When a V<sub>S</sub> center in strontium magnesium sulfide (SrMg<sub>2</sub>S<sub>3</sub>) (P-3m1, No. 164) (site 1b at 0 0 0.5, in the growth that favours it most) is calculated with r²SCAN with HSE06 band edges (remark: further charges may be stable), the formation energy E<sub>f</sub> of the defect with charge +2 for a Fermi level at the top of the valence band is -3.75 eV, the formation energy E<sub>f</sub> of the defect with charge +1 for a Fermi level at the top of the valence band is -1.39 eV and the formation energy E<sub>f</sub> of the defect with charge 0 for a Fermi level at the top of the valence band is 1.39 eV.

We ran r2SCAN on the (1 0 0) surface plane of hafnon (HfSiO<sub>4</sub>) (O-terminated, with HfSiO<sub>2</sub> beneath) and found that its surface energy γ is 1.16 J/m².